With r²SCAN, we obtain for Ba1 Be2 Cl6 [C2] a crystallographic density Dx of 2.87 g cm⁻³, a formation energy with respect to competing phases of 36 meV/atom and a cohesive energy of 3.99 eV per atom.
With r²SCAN, we obtain for In1 O6 Ta1 Ti1 [P4_2nm] an E_form of -2.82 eV per atom.
Calculations on Th2PaN3H3 [P-62m] with the learned potential PET-MAD, at its own relaxed structure and not DFT's yield a mean atomic volume of the MLFF-optimized structure of 12.13 A^3/atom, a MLIP formation energy (MLIP-relaxed structures) of -1.392 eV per atom and an energy relative to competing phases from a machine-learning potential at its own optimized geometries of 82 meV/atom.
With r²SCAN, we obtain for Lu2 Sn1 Te4 [Fd-3m] an ε∞ of 11.62.
Calculations on C3 K3 N3 Ni1 [P6_3/m] with r²SCAN yield an E_form of -0.41 eV per atom.
With isotropic Eliashberg theory in r2SCAN, we obtain for Hf3 In2 Ru1 Zr3 [P-62m] a Tc (isotropic Migdal–Eliashberg) of 5.4 K.
Calculations on Y2Co2I [P63/mmc] with r2SCAN+rVV10 yield a crystallographic density Dx of 6.03 g cm⁻³, a formation energy with respect to competing phases of 13 meV/atom, a cohesive energy of 4.60 eV per atom and a N(EF) of 0.31 per eV per atom.
Calculations on Al1 Br1 Mg1 Te2 [P3m1] with r2SCAN+rVV10 yield an E_form of -0.94 eV per atom.
Calculations on F2 K2 O2 Ti1 [Fmm2] with r2SCAN+rVV10 (remark: without LO-TO splitting) yield a highest-frequency Γ mode without LO–TO splitting of 571 cm-1.
With r2SCAN+U, we obtain for NaLiO [Cmce] an average volume per atom of 11.7 A^3/atom.
With PBE, we obtain for Cl5 Pd1 Zn1 [I-4] (wavelength: 633, thickness: 10) a CIE 1976 colour parameter b* of 13, a chroma in the L*a*b* color space of 13, a planar-surface αs of 64 %, a T_vis (10 nm film) of 70 % and a width of the photon-energy range with indefinite permittivity of 1.08 eV.
With GLLB-SC, we obtain for Mg2 S4 Ti1 [Cmmm] a calculated minimum direct gap minus fundamental gap from GLLB-SC of 0.00 eV.